Compound & Case & Theory & Ionization potential (IP) [eV] \\
\hline
SnSe & ultrathin sheet, both in-plane lattice constants changed by -1% & HSE06@PBE & 4.19 \\
SnPtSe$_4$ & ultrathin sheet, both in-plane lattice constants changed by +2% & LDA & 5.77 \\
TiSnS4 & sheet, +3% uniaxial strain along a shortest lattice vector, other dimensions held & PBEsol & 6.54 \\
GeC & sheet & PBE+D3 & 4.46 \\